adsorbed CCHCHC on Al/Ru-terminated RuAl(110); optB88-vdW//rev-vdW-DF2 (remark: the same calculation in rev-vdW-DF2 missed its lab check); E_f (vs. CH4(g), H2(g)): 4.29 eV